Relaxed structures from a DFT study of these cases:
- (cyclopentadienyl)tris(dimethylamido)zirconium adsorbed on a full inhibitor layer of butanethiol (bound by BuSH + OH* → C4H9S* + H2O; 3.3 per nm²) on amorphous HfO2 with 6.7 OH per nm²
- the reaction [C4H9S]* + ZrCp(NMe2)3 → NMe2* + [C4H9S]Zr(C5H5)(NMe2)2 (ZrCp(NMe2)3 = (cyclopentadienyl)tris(dimethylamido)zirconium) at a full inhibitor layer of butanethiol (bound by BuSH + OH* → C4H9S* + H2O; 3.3 per nm²) on amorphous HfO2 with 6.7 OH per nm²
- the reaction O-H* + ZrCp(NMe2)3 → O-Zr(C5H5)(NMe2)2* + HNMe2 (ZrCp(NMe2)3 = (cyclopentadienyl)tris(dimethylamido)zirconium) at a full inhibitor layer of butanethiol (bound by BuSH + OH* → C4H9S* + H2O; 3.3 per nm²) on amorphous HfO2 with 6.7 OH per nm²
- (cyclopentadienyl)tris(dimethylamido)zirconium adsorbed on a full inhibitor layer of butanethiol (bound by BuSH + OH* → C4H9S* + H2O; 3.3 per nm²), less one molecule per cell, on amorphous HfO2 with 6.7 OH per nm²
- the reaction O-H* + ZrCp(NMe2)3 → O-Zr(C5H5)(NMe2)2* + HNMe2 (ZrCp(NMe2)3 = (cyclopentadienyl)tris(dimethylamido)zirconium) at a full inhibitor layer of butanethiol (bound by BuSH + OH* → C4H9S* + H2O; 3.3 per nm²), less one molecule per cell, on amorphous HfO2 with 6.7 OH per nm²
- the reaction [C4H9S]* + ZrCp(NMe2)3 → NMe2* + [C4H9S]Zr(C5H5)(NMe2)2 (ZrCp(NMe2)3 = (cyclopentadienyl)tris(dimethylamido)zirconium) at a full inhibitor layer of butanethiol (bound by BuSH + OH* → C4H9S* + H2O; 3.3 per nm²), less one molecule per cell, on amorphous HfO2 with 6.7 OH per nm²

They can include metastable forms and reference structures, such as a clean host or a free molecule. Learned potentials proposed many of the starting structures, and made any amorphous part.

A slab (C12H38Hf28O60S3), relaxed in r2SCAN+rVV10 with the first 49 atoms held:
141
Lattice="11.0452 0 0 -0.3012 10.8186 0 0 0 30" pbc="T T F"
H 3.936 6.808 6
O 4.147 7.473 6.655
H 0.503 1.544 7.021
H 2.618 3.776 7.005
O 1.034 0.885 7.479
O 1.971 3.436 7.627
H 6.892 8.544 7.691
O 1.544 9.102 7.87
O 9.528 8.735 8.066
Hf 3.057 7.979 8.209
H 4.377 10.627 8.22
O 2.018 6.307 8.3
O 4.565 9.685 8.312
O 6.901 8.257 8.61
Hf -0.088 9.996 8.559
O 10.165 4.413 8.75
Hf 2.333 1.742 8.914
O 4.261 1.958 8.916
Hf 1.026 4.792 8.981
H 6.879 6.044 8.958
O 9.872 0.572 9.287
O 6.962 5.309 9.578
O 7.571 2.533 9.751
Hf 8.725 8.243 9.782
O 1.72 0.124 9.932
Hf 5.617 9.168 10.042
O 1.548 3.061 10.13
Hf 8.717 4.309 10.109
O 3.958 7.954 10.117
Hf 5.618 2.347 10.356
O 9.403 6.454 10.389
O 10.53 9.066 10.431
O 5.564 0.263 10.567
Hf 8.797 1.012 10.78
O 7.66 9.826 10.836
O 0.983 5.385 10.872
O 5.046 4.194 10.951
O 6.887 7.56 10.973
O 9.74 2.813 11.216
Hf 6.206 5.764 11.69
O 1.466 8.172 11.661
Hf 0.733 10.249 11.7
Hf -0.152 6.857 11.828
Hf 0.517 3.438 11.92
O 7.726 4.499 11.956
O 4.279 2.079 12.061
O 6.846 1.814 12.203
Hf 3.387 7.977 12.179
O 5.192 9.052 12.168
O 9.965 0.19 12.263
O 1.003 1.501 12.36
O 4.177 6.15 12.358
O 10.279 5.03 12.609
O 2.8 10.187 12.589
Hf 5.131 0.317 12.682
Hf 7.375 8.715 12.736
Hf 4.024 3.962 12.805
O 9.396 8.117 12.796
O 2.039 4.127 13.185
O 6.82 6.869 13.399
O 6.661 10.449 13.538
Hf 7.381 3.183 13.598
O 5.776 4.389 13.616
O 0.424 9.898 13.709
O 0.399 6.845 13.903
Hf 10.776 1.073 13.994
O 8.839 1.796 14.288
O -0.027 3.142 14.269
O 3.045 8.07 14.263
O 3.79 2.761 14.533
O 4.423 0.145 14.646
Hf 10.282 5.126 14.59
Hf 10.132 8.61 14.737
Hf 2.225 10.083 14.739
O 8.28 4.742 14.82
O 7.894 8.705 14.915
O 6.46 1.921 15.041
O 1.573 1.162 15.061
Hf 1.933 3.315 15.145
Hf 7.878 0.252 15.155
H 4.89 7.514 15.188
Hf 7.498 6.659 15.271
O 3.306 5.209 15.398
Hf 1.899 6.822 15.405
O 9.576 10.534 15.352
O 9.518 6.835 15.6
O 0.829 5.033 15.848
O 5.474 7.071 15.83
O 0.915 8.594 15.812
Hf 4.625 1.701 15.997
H 6.32 3.557 16.728
O 5.362 3.57 16.826
O 2.869 2.691 16.944
Hf 4.516 5.496 16.916
H 8.096 3.846 17.2
O 3.028 7.107 17.16
S 3.081 10.424 17.232
S 6.762 0.469 17.424
H 3.16 8.034 17.431
H 1.151 0.442 17.452
H 10.4 3.112 17.537
H 5.594 9.061 17.647
H 3.019 3.297 17.698
H 9.887 5.561 17.728
S 7.056 5.96 17.753
C 8.076 4.473 18.1
H 0.925 8.782 18.069
C 1.85 0 18.165
H 7.262 9.169 18.228
C 6.284 9.658 18.246
C 10.432 3.627 18.508
C 9.508 4.844 18.461
H 0.416 3.982 18.62
O 3.59 4.83 18.552
H 9.996 10.318 18.553
H 9.775 7.862 18.778
C 0.953 9.577 18.814
H 2.109 0.767 18.896
H 7.578 3.917 18.895
H 2.929 5.364 18.998
C 10.576 9.799 19.327
H 9.516 5.356 19.429
H 9.134 2.155 19.454
C 10.099 2.641 19.618
H 1.598 9.233 19.631
H 10.852 1.856 19.678
H 4.697 7.945 19.685
C 9.889 8.483 19.671
C 5.774 9.804 19.668
H 4.87 10.422 19.659
H 8.894 8.64 20.093
H 10.582 10.459 20.2
H 6.345 7.809 20.256
C 5.458 8.449 20.295
H 6.517 10.335 20.273
H 10.471 7.908 20.397
H 10.063 3.148 20.587
C 4.964 8.576 21.729
H 4.069 9.202 21.781
H 4.717 7.602 22.155
H 5.721 9.037 22.366

A slab (C23H61Hf28N3O60S3Zr), relaxed in r2SCAN+rVV10 with the first 49 atoms held:
179
Lattice="11.0452 0 0 -0.3012 10.8186 0 0 0 32.5" pbc="T T F"
H 3.936 6.808 6
O 4.147 7.473 6.655
H 0.503 1.544 7.021
H 2.618 3.776 7.005
O 1.034 0.885 7.479
O 1.971 3.436 7.627
H 6.892 8.544 7.691
O 1.544 9.102 7.869
O 9.528 8.735 8.066
Hf 3.057 7.979 8.209
H 4.377 10.627 8.22
O 2.018 6.307 8.3
O 4.565 9.685 8.312
O 6.901 8.257 8.61
Hf -0.088 9.996 8.559
O 10.165 4.413 8.75
Hf 2.333 1.742 8.914
O 4.261 1.958 8.916
Hf 1.026 4.792 8.981
H 6.879 6.044 8.958
O 9.872 0.572 9.287
O 6.962 5.309 9.578
O 7.571 2.533 9.751
Hf 8.725 8.243 9.782
O 1.72 0.124 9.932
Hf 5.617 9.168 10.042
O 1.548 3.061 10.13
Hf 8.717 4.309 10.109
O 3.958 7.954 10.117
Hf 5.618 2.347 10.356
O 9.403 6.454 10.389
O 10.53 9.066 10.431
O 5.564 0.263 10.567
Hf 8.797 1.012 10.78
O 7.66 9.826 10.836
O 0.983 5.385 10.872
O 5.046 4.194 10.951
O 6.887 7.56 10.973
O 9.74 2.813 11.216
Hf 6.206 5.764 11.69
O 1.466 8.172 11.661
Hf 0.733 10.249 11.7
Hf -0.152 6.857 11.828
Hf 0.517 3.438 11.92
O 7.726 4.499 11.956
O 4.279 2.079 12.061
O 6.846 1.814 12.203
Hf 3.387 7.977 12.179
O 5.192 9.052 12.168
O 9.971 0.192 12.26
O 1.011 1.504 12.36
O 4.172 6.148 12.356
O 10.275 5.033 12.594
O 2.799 10.18 12.594
Hf 5.141 0.32 12.687
Hf 7.371 8.71 12.738
Hf 4.021 3.964 12.791
O 9.389 8.112 12.799
O 2.039 4.166 13.191
O 6.786 6.878 13.407
O 6.669 10.45 13.534
Hf 7.373 3.179 13.6
O 5.77 4.385 13.6
O 0.423 9.898 13.707
O 0.395 6.846 13.912
Hf 10.778 1.075 13.992
O -0.031 3.151 14.241
O 8.834 1.784 14.302
O 3.038 8.058 14.275
O 3.778 2.802 14.538
O 4.407 0.154 14.644
Hf 10.26 5.14 14.576
Hf 10.138 8.598 14.741
Hf 2.223 10.069 14.731
O 8.263 4.748 14.796
O 7.883 8.71 14.922
O 6.439 1.89 15.007
O 1.56 1.169 15.06
Hf 1.917 3.358 15.136
Hf 7.887 0.229 15.162
Hf 7.476 6.657 15.277
H 4.872 7.475 15.322
Hf 1.911 6.795 15.436
O 9.581 10.528 15.357
O 3.245 5.194 15.569
O 9.499 6.834 15.596
O 0.914 8.598 15.816
O 0.767 5.026 15.862
O 5.477 7.031 15.942
Hf 4.62 1.726 15.977
O 5.348 3.588 16.797
H 6.309 3.555 16.793
O 2.89 2.772 16.931
H 8.136 3.819 16.985
Hf 4.522 5.492 17.131
H 1.08 0.455 17.199
O 2.98 7.127 17.214
S 3.044 10.471 17.269
S 6.739 0.646 17.394
H 3.08 8.064 17.459
H 10.389 2.799 17.616
H 2.428 2.348 17.659
S 7.145 5.892 17.724
H 10.03 5.25 17.769
C 8.086 4.338 17.948
C 1.713 0.072 18.002
H 9.819 10.187 18.04
H 0.869 8.825 18.054
C 9.496 4.579 18.452
C 10.263 3.27 18.602
H 7.523 3.704 18.64
H 1.213 4.125 18.649
H 1.876 0.866 18.733
H 6.882 9.455 18.659
C 0.763 9.707 18.688
H 9.818 7.823 18.94
C 6.405 10.411 18.886
H 4.102 2.799 18.991
O 4.186 5.22 19.025
C 10.33 9.928 18.976
H 5.349 10.224 19.099
H 9.666 2.566 19.194
C 0.563 3.5 19.268
H 9.46 5.093 19.419
H 1.085 2.565 19.479
H 3.524 7.381 19.553
C 9.695 8.69 19.596
H 1.283 9.509 19.626
H 10.213 10.792 19.641
H 8.46 0.42 19.795
H 4.913 1.452 19.814
H 8.627 8.817 19.764
C 4.136 2.226 19.915
H 1.193 7.487 19.854
C 7.398 0.317 20.034
H 3.183 1.674 20.032
H 1.773 5.829 20.002
H 7.004 1.338 20.104
H 0.425 4.006 20.225
H 7.449 4.989 20.216
H 6.535 7.488 20.36
C 1.812 6.819 20.452
N 3.213 7.264 20.513
H 10.149 8.447 20.56
H 2.712 9.319 20.829
N 4.37 3.096 21.033
Zr 4.451 5.189 21.074
C 6.968 5.432 21.068
C 6.482 6.754 21.151
C 3.361 8.535 21.228
H 4.392 8.875 21.151
H 7.227 9.396 21.315
C 6.938 10.448 21.385
H 1.414 6.76 21.464
H 5.881 10.461 21.672
H 2.039 3.481 21.83
H 9.138 0.262 22.211
H 5.378 1.664 22.225
C 4.492 2.318 22.246
C 6.681 4.776 22.286
H 3.116 8.389 22.28
H 3.618 1.661 22.392
C 5.894 6.913 22.429
C 8.075 0.308 22.462
H 6.907 3.746 22.516
H 0.95 4.711 22.504
H 7.805 1.362 22.562
C 1.925 4.207 22.634
N 3.028 5.145 22.645
H 5.442 7.813 22.813
H 4.563 2.963 23.124
C 6.021 5.692 23.127
H 7.639 10.651 23.435
H 1.861 3.657 23.588
H 1.907 6.59 23.724
C 2.859 6.03 23.774
H 3.663 6.76 23.845
H 5.65 5.486 24.119
H 2.828 5.469 24.723

A slab (C21H54Hf28N2O60S3Zr), relaxed in r2SCAN+rVV10 with the first 49 atoms held:
169
Lattice="11.0452 0 0 -0.3012 10.8186 0 0 0 32.5" pbc="T T F"
H 3.936 6.808 6
O 4.147 7.473 6.655
H 0.503 1.544 7.021
H 2.618 3.776 7.005
O 1.034 0.885 7.479
O 1.971 3.436 7.627
H 6.892 8.544 7.691
O 1.544 9.102 7.869
O 9.528 8.735 8.066
Hf 3.057 7.979 8.209
H 4.377 10.627 8.22
O 2.018 6.307 8.3
O 4.565 9.685 8.312
O 6.901 8.257 8.61
Hf -0.088 9.996 8.559
O 10.165 4.413 8.75
Hf 2.333 1.742 8.914
O 4.261 1.958 8.916
Hf 1.026 4.792 8.981
H 6.879 6.044 8.958
O 9.872 0.572 9.287
O 6.962 5.309 9.578
O 7.571 2.533 9.751
Hf 8.725 8.243 9.782
O 1.72 0.124 9.932
Hf 5.617 9.168 10.042
O 1.548 3.061 10.13
Hf 8.717 4.309 10.109
O 3.958 7.954 10.117
Hf 5.618 2.347 10.356
O 9.403 6.454 10.389
O 10.53 9.066 10.431
O 5.564 0.263 10.567
Hf 8.797 1.012 10.78
O 7.66 9.826 10.836
O 0.983 5.385 10.872
O 5.046 4.194 10.951
O 6.887 7.56 10.973
O 9.74 2.813 11.216
Hf 6.206 5.764 11.69
O 1.466 8.172 11.661
Hf 0.733 10.249 11.7
Hf -0.152 6.857 11.828
Hf 0.517 3.438 11.92
O 7.726 4.499 11.956
O 4.279 2.079 12.061
O 6.846 1.814 12.203
Hf 3.387 7.977 12.179
O 5.192 9.052 12.168
O 9.973 0.193 12.259
O 1.013 1.503 12.367
O 4.176 6.149 12.358
O 10.278 5.031 12.602
O 2.799 10.186 12.595
Hf 5.138 0.319 12.686
Hf 7.374 8.712 12.736
Hf 4.023 3.964 12.799
O 9.392 8.117 12.796
O 2.037 4.148 13.186
O 6.807 6.871 13.404
O 6.668 10.448 13.535
Hf 7.381 3.178 13.595
O 5.775 4.383 13.607
O 0.425 9.9 13.708
O 0.388 6.85 13.906
Hf 10.782 1.073 13.998
O 8.839 1.782 14.293
O -0.028 3.145 14.252
O 3.034 8.068 14.262
O 3.778 2.785 14.538
O 4.414 0.152 14.645
Hf 10.265 5.133 14.585
Hf 10.137 8.605 14.74
Hf 2.223 10.079 14.739
O 8.269 4.739 14.815
O 7.89 8.71 14.92
O 6.45 1.894 15.005
O 1.557 1.159 15.091
Hf 1.921 3.347 15.137
Hf 7.892 0.232 15.16
Hf 7.49 6.656 15.275
H 4.885 7.514 15.266
Hf 1.897 6.81 15.411
O 9.583 10.529 15.359
O 3.252 5.198 15.47
O 9.508 6.834 15.598
O 0.913 8.608 15.817
O 0.782 5.025 15.861
O 5.481 7.057 15.886
Hf 4.64 1.722 15.98
H 6.32 3.587 16.695
O 5.361 3.602 16.766
O 2.918 2.769 16.939
Hf 4.51 5.51 17.007
H 8.044 3.793 17.098
O 2.997 7.125 17.136
S 3.162 10.429 17.251
S 6.784 0.672 17.404
H 1.252 0.482 17.532
H 10.256 2.85 17.516
H 3.128 8.023 17.481
H 2.442 2.387 17.681
S 7.105 5.918 17.736
H 9.953 5.261 17.904
C 8 4.353 18.039
H 1.049 8.756 18.093
C 1.652 10.808 18.213
H 10.082 10.189 18.264
C 9.418 4.546 18.539
C 10.159 3.212 18.55
H 6.882 9.426 18.601
H 1.117 4.044 18.697
H 7.407 3.772 18.751
C 1.006 9.569 18.819
O 4.006 5.242 18.861
H 9.99 7.75 18.923
C 6.469 10.4 18.871
H 2.236 0.692 19.002
H 9.55 2.461 19.068
H 5.416 10.259 19.132
H 0.981 2.351 19.228
C 0.477 3.319 19.209
C 10.587 9.816 19.165
H 9.398 4.976 19.546
H 8.612 0.259 19.724
C 9.891 8.555 19.657
H 1.562 9.25 19.708
H 8.825 8.716 19.824
H 3.41 2.851 19.883
H 1.702 6.647 19.937
H 6.314 7.272 19.906
H 10.509 10.614 19.914
C 7.555 0.233 20.001
H 7.244 1.281 20.091
H 4.81 1.786 20.056
H 0.393 3.648 20.245
C 4.075 2.384 20.62
H 0.256 5.928 20.638
H 10.323 8.205 20.597
H 3.988 8.385 20.668
Zr 4.06 5.237 20.827
C 5.8 7.097 20.838
C 1.276 6.269 20.874
H 3.462 1.691 21.219
C 4.57 7.672 21.239
H 7.205 9.274 21.228
C 7.085 10.354 21.346
N 2.082 5.203 21.419
N 4.712 3.393 21.451
H 1.176 7.121 21.571
H 6.059 10.498 21.704
H 7.109 5.6 21.831
C 6.214 6.206 21.849
H 6.377 2.196 21.939
H 9.106 10.637 22.065
C 8.384 0.044 22.378
C 5.596 2.8 22.421
H 8.312 1.128 22.504
H 0.512 4.262 22.471
C 4.236 7.151 22.512
C 1.525 4.668 22.635
C 5.246 6.24 22.886
H 6.085 3.567 23.02
H 2.151 3.861 23.02
H 5.054 2.128 23.105
H 3.349 7.386 23.083
H 1.431 5.434 23.424
H 7.922 10.401 23.353
H 5.266 5.662 23.798

A slab (C23H61Hf28N3O60S3Zr), relaxed in r2SCAN+rVV10 with the first 49 atoms held:
179
Lattice="11.0452 0 0 -0.3012 10.8186 0 0 0 32.5" pbc="T T F"
H 3.936 6.808 6
O 4.147 7.473 6.655
H 0.503 1.544 7.021
H 2.618 3.776 7.005
O 1.034 0.885 7.479
O 1.971 3.436 7.627
H 6.892 8.544 7.691
O 1.544 9.102 7.869
O 9.528 8.735 8.066
Hf 3.057 7.979 8.209
H 4.377 10.627 8.22
O 2.018 6.307 8.3
O 4.565 9.685 8.312
O 6.901 8.257 8.61
Hf -0.088 9.996 8.559
O 10.165 4.413 8.75
Hf 2.333 1.742 8.914
O 4.261 1.958 8.916
Hf 1.026 4.792 8.981
H 6.879 6.044 8.958
O 9.872 0.572 9.287
O 6.962 5.309 9.578
O 7.571 2.533 9.751
Hf 8.725 8.243 9.782
O 1.72 0.124 9.932
Hf 5.617 9.168 10.042
O 1.548 3.061 10.13
Hf 8.717 4.309 10.109
O 3.958 7.954 10.117
Hf 5.618 2.347 10.356
O 9.403 6.454 10.389
O 10.53 9.066 10.431
O 5.564 0.263 10.567
Hf 8.797 1.012 10.78
O 7.66 9.826 10.836
O 0.983 5.385 10.872
O 5.046 4.194 10.951
O 6.887 7.56 10.973
O 9.74 2.813 11.216
Hf 6.206 5.764 11.69
O 1.466 8.172 11.661
Hf 0.733 10.249 11.7
Hf -0.152 6.857 11.828
Hf 0.517 3.438 11.92
O 7.726 4.499 11.956
O 4.279 2.079 12.061
O 6.846 1.814 12.203
Hf 3.387 7.977 12.179
O 5.192 9.052 12.168
O 9.968 0.191 12.258
O 1.007 1.5 12.354
O 4.173 6.149 12.351
O 10.277 5.03 12.595
O 2.796 10.183 12.592
Hf 5.137 0.317 12.686
Hf 7.37 8.714 12.749
Hf 4.016 3.967 12.786
O 9.382 8.11 12.807
O 2.038 4.161 13.194
O 6.793 6.873 13.422
Hf 7.362 3.187 13.596
O 5.765 4.396 13.596
O 6.66 10.449 13.554
O 0.412 9.882 13.702
O 0.387 6.847 13.909
Hf 10.778 1.067 13.985
O -0.031 3.138 14.247
O 8.833 1.796 14.283
O 3.046 8.058 14.262
O 3.786 2.798 14.525
O 4.415 0.153 14.642
Hf 10.274 5.13 14.574
Hf 2.212 10.071 14.731
O 8.269 4.749 14.78
Hf 10.138 8.592 14.755
O 7.878 8.689 14.945
O 1.567 1.141 15.033
O 6.426 1.936 15.032
Hf 1.923 3.317 15.15
Hf 7.898 0.272 15.165
Hf 7.475 6.64 15.284
Hf 1.924 6.791 15.4
H 4.92 7.428 15.368
O 9.574 10.529 15.353
O 3.306 5.226 15.577
O 9.501 6.816 15.606
O 0.81 5.018 15.835
O 0.913 8.592 15.825
Hf 4.592 1.73 15.977
O 5.505 6.982 16.005
H 8.308 3.752 16.824
O 2.806 2.562 16.896
H 6.204 3.572 16.926
O 5.241 3.561 16.981
H 10.505 2.781 17.183
Hf 4.438 5.521 17.231
O 2.921 7.127 17.195
S 3.169 10.399 17.186
H 3.025 8.064 17.439
S 7.001 0.864 17.452
H 2.909 3.256 17.611
H 10.16 5.277 17.606
H 1.178 0.079 17.699
C 8.315 4.192 17.824
S 7.255 5.681 17.795
C 10.608 3.238 18.178
C 9.743 4.495 18.246
H 0.617 3.512 18.274
H 6.151 7.836 18.294
C 1.779 10.8 18.308
O 3.093 4.56 18.434
H 7.86 3.472 18.498
H 6.849 9.558 18.513
H 2.249 5 18.57
H 4.621 8.626 18.61
H 2.3 0.96 18.739
C 7.18 10.547 18.8
H 8.272 10.536 18.821
H 1.335 8.793 18.919
C 5.351 7.923 19.027
H 10.869 1.312 19.126
H 9.213 1.898 19.165
C 10.258 2.205 19.237
H 6.038 3.196 19.217
H 9.735 4.892 19.266
N 4.77 6.61 19.315
H 9.744 7.337 19.442
H 8.102 7.967 19.368
C 1.637 9.739 19.384
H 2.711 7.134 19.456
H 5.145 1.196 19.644
H 4.616 10.3 19.748
H 2.618 9.567 19.838
H 5.747 8.402 19.941
C 3.54 6.834 20.1
C 8.867 7.604 20.054
H 10.678 10.103 20.103
C 6.931 0.118 20.166
C 5.421 0.317 20.231
H 10.43 2.603 20.243
C 6.06 3.505 20.25
H 7.426 1.03 20.516
C 0.656 10.091 20.497
H 3.917 3.89 20.611
H 3.243 5.924 20.62
H 9.162 8.445 20.702
H 8.218 3.411 20.802
Zr 6.389 5.965 20.765
N 8.394 6.48 20.836
H 3.689 7.627 20.839
H 1.159 0.287 20.856
H 6.922 10.146 20.871
C 4.922 3.863 21.004
C 7.195 3.603 21.089
H 10.373 5.81 21.155
H 0.609 8.082 21.314
C 4.918 0.467 21.659
H 3.849 0.694 21.682
C 9.448 6.026 21.715
C 0.758 9.109 21.657
H 1.748 9.162 22.118
H 5.439 1.274 22.18
H 4.775 10.362 22.224
C 5.351 4.197 22.304
H 9.163 5.124 22.253
N 5.873 7.261 22.334
C 6.755 4.039 22.36
H 7.728 8.274 22.367
H 0.015 9.315 22.431
H 9.707 6.793 22.46
H 3.915 6.576 22.759
C 6.849 8.118 22.99
H 4.726 4.517 23.122
H 7.372 4.227 23.226
C 4.703 7.191 23.188
H 6.416 9.102 23.22
H 4.279 8.193 23.358
H 7.183 7.689 23.949
H 4.952 6.781 24.181

A slab (C10H35Hf28NO60S2), relaxed in r2SCAN+rVV10 with the first 49 atoms held:
136
Lattice="11.0452 0 0 -0.3012 10.8186 0 0 0 32.5" pbc="T T F"
H 3.936 6.808 6
O 4.147 7.473 6.655
H 0.503 1.544 7.021
H 2.618 3.776 7.005
O 1.034 0.885 7.479
O 1.971 3.436 7.627
H 6.892 8.544 7.691
O 1.544 9.102 7.869
O 9.528 8.735 8.066
Hf 3.057 7.979 8.209
H 4.377 10.627 8.22
O 2.018 6.307 8.3
O 4.565 9.685 8.312
O 6.901 8.257 8.61
Hf -0.088 9.996 8.559
O 10.165 4.413 8.75
Hf 2.333 1.742 8.914
O 4.261 1.958 8.916
Hf 1.026 4.792 8.981
H 6.879 6.044 8.958
O 9.872 0.572 9.287
O 6.962 5.309 9.578
O 7.571 2.533 9.751
Hf 8.725 8.243 9.782
O 1.72 0.124 9.932
Hf 5.617 9.168 10.042
O 1.548 3.061 10.13
Hf 8.717 4.309 10.109
O 3.958 7.954 10.117
Hf 5.618 2.347 10.356
O 9.403 6.454 10.389
O 10.53 9.066 10.431
O 5.564 0.263 10.567
Hf 8.797 1.012 10.78
O 7.66 9.826 10.836
O 0.983 5.385 10.872
O 5.046 4.194 10.951
O 6.887 7.56 10.973
O 9.74 2.813 11.216
Hf 6.206 5.764 11.69
O 1.466 8.172 11.661
Hf 0.733 10.249 11.7
Hf -0.152 6.857 11.828
Hf 0.517 3.438 11.92
O 7.726 4.499 11.956
O 4.279 2.079 12.061
O 6.846 1.814 12.203
Hf 3.387 7.977 12.179
O 5.192 9.052 12.168
O 9.959 0.186 12.264
O 0.999 1.497 12.352
O 4.198 6.159 12.384
O 10.28 5.034 12.611
O 2.804 10.188 12.583
Hf 5.123 0.316 12.69
Hf 7.391 8.743 12.721
Hf 4.025 3.957 12.801
O 9.394 8.116 12.805
O 2.045 4.142 13.176
O 6.857 6.872 13.379
O 6.668 10.459 13.532
Hf 7.371 3.174 13.604
O 5.782 4.406 13.592
O 0.422 9.89 13.708
O 0.385 6.844 13.926
Hf 10.785 1.071 13.995
O 2.99 8.064 14.246
O 8.84 1.793 14.291
O -0.022 3.144 14.251
O 3.806 2.797 14.542
O 4.415 0.156 14.647
Hf 10.279 5.13 14.6
Hf 2.225 10.077 14.745
O 8.268 4.741 14.841
Hf 10.148 8.599 14.759
O 7.865 8.693 14.919
O 1.576 1.155 15.044
O 6.442 1.917 15.021
H 4.997 6.476 15.004
Hf 1.936 3.346 15.145
Hf 7.882 0.256 15.155
Hf 7.489 6.644 15.2
Hf 1.912 6.812 15.429
O 9.567 10.524 15.351
O 3.258 5.221 15.479
O 9.5 6.829 15.629
O 5.534 6.548 15.814
O 0.903 8.608 15.838
O 0.79 5.018 15.869
Hf 4.62 1.721 16.007
O 2.838 2.656 16.916
O 5.312 3.536 17.003
H 6.262 3.517 17.162
Hf 4.337 5.408 17.244
O 2.957 7.09 17.239
S 3.12 10.426 17.237
S 6.793 0.666 17.413
H 6.908 7.622 17.389
H 1.229 0.529 17.462
H 7.97 6.155 17.64
H 3.073 7.999 17.563
H 2.878 3.203 17.734
C 7.144 6.782 18.061
C 1.921 0.082 18.178
H 0.858 8.901 18.185
N 5.972 6.028 18.398
H 5.59 9.592 18.575
H 10.021 10.45 18.637
O 3.176 4.601 18.68
H 7.359 9.691 18.735
C 6.431 10.262 18.769
H 2.218 0.863 18.881
H 7.612 7.258 18.935
C 0.978 9.724 18.893
H 2.394 5.019 19.044
H 5.213 1.668 19.458
H 7.076 4.541 19.453
H 9.861 8.078 19.455
C 10.654 10.092 19.459
C 6.231 5.237 19.596
H 1.633 9.371 19.699
H 5.356 4.644 19.863
C 6.579 0.141 20.115
H 4.434 0.256 20.142
H 0.007 0.112 20.158
C 9.984 8.913 20.151
H 7.438 0.803 20.274
C 5.286 0.933 20.267
H 6.482 5.877 20.454
H 8.999 9.178 20.543
H 6.325 10.191 20.897
H 10.587 8.553 20.988
C 5.199 1.65 21.607
H 4.276 2.225 21.69
H 6.034 2.344 21.73
H 5.232 0.943 22.44

A molecule (C13H26N2SZr), relaxed in r2SCAN+rVV10:
43
C13H26N2SZr
C -1.933 3.214 -3.096
C -0.557 2.671 -2.733
C -0.562 1.158 -2.542
C 0.794 0.625 -2.111
S 0.813 -1.199 -1.887
H -2.298 2.765 -4.022
H -2.659 2.987 -2.312
H -1.916 4.297 -3.233
H -0.204 3.149 -1.812
H 0.165 2.939 -3.511
H -1.304 0.88 -1.786
H -0.867 0.665 -3.471
H 1.116 1.117 -1.186
H 1.555 0.85 -2.863
Zr 0.384 -1.175 0.548
C 0.295 -3.698 0.08
C -1.011 -3.348 0.498
C -0.94 -2.917 1.839
C 0.414 -3.015 2.258
C 1.171 -3.509 1.174
H 0.572 -4.048 -0.902
H -1.896 -3.376 -0.12
H -1.764 -2.57 2.443
H 0.796 -2.758 3.236
H 2.239 -3.673 1.168
C 3.345 -0.005 0.767
N 2.008 -0.171 1.292
C 1.914 0.226 2.682
H 3.667 1.045 0.833
H 4.082 -0.603 1.325
H 3.38 -0.309 -0.279
H 2.601 -0.345 3.324
H 2.149 1.293 2.813
H 0.898 0.075 3.065
C -2.612 -0.127 0.783
N -1.19 0.134 0.834
C -0.951 1.542 1.099
H -3.104 0.116 1.738
H -2.815 -1.172 0.553
H -3.099 0.483 0.008
H -1.395 1.854 2.057
H 0.118 1.76 1.133
H -1.398 2.174 0.316
